Simulation summary

α-cristobalite SiO2(101) with 4.9 single silanols per nm², gain peak (mostly the C-C stretch of CH3 bonded to C; the higher in wavenumber of 2 such) in the infrared difference spectrum (after less before, reacting groups only, field normal to the surface, 20 cm-1 line width) of the step O-H* + Hf(NEt2)4 → O-Hf(NEt2)3* + HNEt2, 1.6 nm² cell by r2SCAN+rVV10 (remark: not checked against measurements; the product may have lower forms) => gain in integrated IR intensity per cell, taken as that of one line of matching height 190 km/mol
adsorbate-free Ir(111), gain peak (mostly the antisymmetric deformation of CH3 bonded to N; the higher in wavenumber of 2 such) in the infrared difference spectrum (after less before, reacting groups only, field normal to the surface, 20 cm-1 line width) of the step Hf(NMe2)4 → Hf(NMe2)3* + NMe2*, 1.0 nm² cell by r2SCAN+rVV10 (remark: not checked against measurements; the product may have lower forms) => gain in integrated IR intensity per cell, taken as that of one line of matching height 8.1 km/mol
H–Si(111) (one Si–H bond per surface Si), gain peak (mostly the Si-H stretch of SiH bonded to three Si; the higher in wavenumber of 2 such) in the infrared difference spectrum (after less before, reacting groups only, field normal to the surface, 20 cm-1 line width) of the step Si-H* + SiMe3(NMe2) → Si-SiMe3* + HNMe2, 1.2 nm² cell by r2SCAN+rVV10 (remark: not checked against measurements; the product may have lower forms) => gain in integrated IR intensity per cell, taken as that of one line of matching height 27 km/mol
adsorbate-free Ru(0001), gain peak (mostly the symmetric C-H stretch of CH2 bonded to C and three Ru) in the infrared difference spectrum (after less before, reacting groups only, field normal to the surface, 20 cm-1 line width) of the step ZnEt2 → ZnEt* + Et*, 1.0 nm² cell by r2SCAN+rVV10 (remark: not checked against measurements; the product may have lower forms) => gain in integrated IR intensity per cell, taken as that of one line of matching height 2.1 km/mol
amorphous InGaZnO$_4$ surface model (OH coverage = 6.9 nm⁻²), gain peak (mostly the Si-H stretch of SiH2 bonded to two O) in the infrared difference spectrum (after less before, reacting groups only, field normal to the surface, 20 cm-1 line width) of the step O-SiH2(NHtBu)* + H2O → O-SiH2(OH)* + tBuNH2 (earlier: SiH2(NHtBu)2 binds at O-H and loses NHtBu as tBuNH2), 1.2 nm² cell by r2SCAN+rVV10 (remark: not checked against measurements; one small patch, and a learned potential made the glass; the product may have lower forms) => gain in integrated IR intensity per cell, taken as that of one line of matching height 23 km/mol
hydroxylated α-Al$_2$O$_3$(0001) (15.3 bridging OH/nm²), gain peak (mostly the O-H stretch of weakly hydrogen-bonded OH bonded to two Al) in the infrared difference spectrum (after less before, reacting groups only, field normal to the surface, 20 cm-1 line width) of the step O-H* + Hf(MeCp)2Me(OMe) → O-Hf(MeCp)2(OMe)* + CH4, 1.4 nm² cell by r2SCAN+rVV10 (remark: not checked against measurements; the product may have lower forms) => gain in integrated IR intensity per cell, taken as that of one line of matching height 18 km/mol
Ge(001)-(2×1):H surface (termination intact outside the sites involved), gain peak (mostly the antisymmetric stretch of H bonded to B and Ge) in the infrared difference spectrum (after less before, reacting groups only, field normal to the surface, 20 cm-1 line width) of the step B2H6(g) → BH3* + BH3(g) (at the two atoms of one dimer (bare Ge and bare Ge)), 2.6 nm² cell by r2SCAN+rVV10 (remark: not checked against measurements; the product may have lower forms) => gain in integrated IR intensity per cell, taken as that of one line of matching height 15 km/mol
hydroxylated monoclinic HfO2(001), with 7.6 bridging OH per nm², gain peak (mostly the O-H stretch of hydrogen-bonded OH bonded to two Hf; the lower in wavenumber of 2 such) in the infrared difference spectrum (after less before, reacting groups only, field normal to the surface, 20 cm-1 line width) of the step O-H* + (O)2HfCl2* → (O)3HfCl* + HCl (earlier: HfCl4 binds at O-H and loses Cl as HCl, then the grafted group loses Cl as HCl to another O-H; one surface proton had also moved), 1.1 nm² cell by r2SCAN+rVV10 (remark: not checked against measurements; the product may have lower forms) => gain in integrated IR intensity per cell, taken as that of one line of matching height 3.0 km/mol
adsorbate-free Al(111), gain peak (mostly the symmetric C-H stretch of CH2 bonded to C and Ru) in the infrared difference spectrum (after less before, reacting groups only, field normal to the surface, 20 cm-1 line width) of the step Ru(dmbd)(CO)3 → Ru(dmbd)(CO)2* + CO* (dmbd = 2,3-dimethylbutadiene), 1.1 nm² cell by r2SCAN+rVV10 (remark: not checked against measurements; the product may have lower forms) => gain in integrated IR intensity per cell, taken as that of one line of matching height 7.0 km/mol
adsorbate-free Mo(110), gain peak (mostly the N-C stretch of CH3 bonded to N) in the infrared difference spectrum (after less before, reacting groups only, field normal to the surface, 20 cm-1 line width) of the step NMe2* → NMe* + CH3* (earlier: NMe2 is adsorbed alone), 1.1 nm² cell by r2SCAN+rVV10 (remark: not checked against measurements; the product may have lower forms) => gain in integrated IR intensity per cell, taken as that of one line of matching height 14 km/mol